Calculated properties

VCsI3 in P6_3/mmc
functional: SCAN+rVV10
remark: not the ground state
largest on-site spin moment: 2.654 μB
lab value: ordered moment = 1.64 μB (CsNiCl3 type, for V, neutron diffraction)

CuNiTiSi2 in I-4m2
functional: BLYP
formation energy: -0.31 eV per atom

HfMgO3 in R3c
functional: PET-OMAD-S (machine-learned potential)
remark: without LO-TO splitting
highest Γ-point phonon frequency: 745 cm-1

Sn4Ge2SeTe5 in P3m1
functional: PET-OMat-S (machine-learned potential)
compression modulus: 27 GPa

GaPt2CaSr in Imm2, -1.5% biaxial strain parallel to (010)
functional: SevenNet-0 (machine-learned potential)
wavenumber of the lowest-lying optical phonon at the Brillouin zone centre (negative if imaginary): 57.37 cm-1

Co2FePb in Fm-3m
functional: AM05
formation energy: 0.34 eV per atom

Pt2MoTa5 in P-4m2
functional: r²SCAN
longitudinal acoustic velocity (polycrystalline average): 4.765 km/s
vt (polycrystal): 2.497 km/s
elastic Debye temperature θD: 323.8 K

GaBNAs in P-6m2, at 1.5 GPa
functional: r²SCAN
theoretical minimum direct band gap: 0.435 eV

Hg3BeS4 in I-42m
functional: r²SCAN
wavenumber of the lowest-lying optical phonon at the Brillouin zone centre (negative if imaginary): 27.46 cm-1

L12 Mn3Ge
functional: PBEsol
net magnetic moment μ: 1.25 μB/atom
lab value: Mn3Ge (D0_22, I4/mmm): saturation moment per atom = 0.23 μB (298 K, composition Mn3.4Ge)

VMo2TiSi4 in Pmm2
functional: HSE06
remark: doubtful: it includes the strain energy of another functional's geometry
formation energy: -0.35 eV per atom

BaAgBr6 in R-3m
functional: PBEsol
formation energy: -1.01 eV per atom